DFT results

Compound & Case & Method & Remark & Result \\
\hline
formation of Ir(CH$_2$CHCH$_2$)(SiH$_3$)$_2$(CO)$_2$ from Ir(CH$_2$CHCH$_2$)(CO)$_2$ and Si$_2$H$_6$ by gas-phase oxidative addition & - & ωB97M-V//ωB97X-D3(BJ) & - & quantum tunnelling correction factor at 100 °C from the Eckart model for the highest transition state 1; quantum tunnelling correction factor at 200 °C from the Eckart model for the highest transition state 1; quantum tunnelling correction factor at 300 °C from the Eckart model for the highest transition state 1; quantum tunnelling correction factor at 400 °C from the Eckart model for the highest transition state 1 \\
amorphous In-Ga-O with In:Ga = 3:1 & H atom (neighbours In at 1.80 Å (which has 5 O), In at 1.92 Å (5 O); nearest O at 2.48 and 2.51 Å) at interstitial H (charge -1; as H on metal; nearest metals In at 1.8 Å, In at 1.9 Å, Ga at 2.8 Å, Ga at 3.2 Å and In at 3.5 Å) & HSE06 on r²SCAN geometries & such values missed their lab check, which had only other elements; a learned potential made the glass; usually not the lowest form at this charge & C_Q(²H) 0.066 MHz; asymmetry parameter of the nuclear quadrupole interaction 0.24 \\